First-principles data

Task: estimate the GGA-PBEsol result for a single Cu adatom on the Ru(0001) surface alloy with 25 at.% In in the outermost layer (remark: not checked against measurements; the added element's arrangement is assumed).
Answer: ΔE_hop, easy direction 0.634 eV

Task: estimate the RPBE result for a lone Ir ad-atom on Ta(100) (remark: the same calculation in r2SCAN+rVV10 missed its lab check on barriers).
Answer: ΔE_hop, easy direction 2.047 eV and exchange diffusion barrier with a surface atom 2.023 eV

Q: What does GGA-PBEsol give for a single Cu adatom on Cu(111) with 25% of the surface-layer atoms replaced by Ga (remark: not checked against measurements; the added element's arrangement is assumed)?
A: The ΔE_hop, easy direction is 0.183 eV.

Task: estimate the r²SCAN+rVV10 result for a single Cu adatom on the Mo(110) surface alloy with 25 at.% In in the outermost layer (remark: not checked against measurements; the added element's arrangement is assumed).
Answer: ΔE_hop, easy direction 0.721 eV

Task: estimate the RPBE result for a single W adatom on a pseudomorphic Pt monolayer on W(110) (remark: not checked against measurements; the added element's arrangement is assumed).
Answer: ΔE_hop, easy direction 1.204 eV and exchange diffusion barrier with a surface atom 0.532 eV